Q: What does rev-vdW-DF2//r2SCAN+rVV10 give for the reaction 1/2 Cl2(g) → Cl(surface) on aluminum (111) surface, bare before adsorption, with 10.9 × 10¹⁴ Cl atoms/cm² adsorbed (0.83 nm² slab cell) (remark: r2SCAN+rVV10 missed its lab check; a rebuilt layer, which a real surface needn't reach)?
A: The mean reaction energy (from zero up to this coverage) is -2.20 eV and the mean reaction energy (from 7.3 per nm² up to this coverage) is -2.18 eV.

Q: What does r2SCAN+rVV10 give for the reaction HBr(g) → HBr(surface, split or whole) on pristine monoclinic HfO$_2$($\bar{1}$11) slab after adding 1.5 HBr per nm² as adsorbate (1.31 nm² slab cell) (remark: not checked against measurements)?
A: The mean reaction energy (from zero up to this coverage) is -2.28 eV and the mean reaction energy (from 0.8 per nm² up to this coverage) is -2.26 eV.

Q: What does RPBE//r2SCAN+rVV10 give for the reaction HCl(g) → Cl(surface) + 1/2 H2(g) on Si(111), each top Si atom capped by one Cl, after adsorption of 3.5 Cl nm⁻² (1.15 nm² slab cell) (remark: r2SCAN+rVV10 missed its lab check on metals; a rebuilt layer, which a real surface needn't reach)?
A: The mean reaction energy (from zero up to this coverage) is 0.46 eV.